Computed values

HSE06 hybrid DFT predicts that HfZrMoRh [F-43m] has a compression modulus of 181 GPa.
GGA-PBEsol predicts that Co5Si [Cmmm] has a compression modulus of 232 GPa.
rVV10 predicts that SnMoS3Te [P3m1] has a compression modulus of 33 GPa.
SevenNet-l3i5 (machine-learned potential) gives CdPdNiIn [F-43m] a compression modulus of 122 GPa.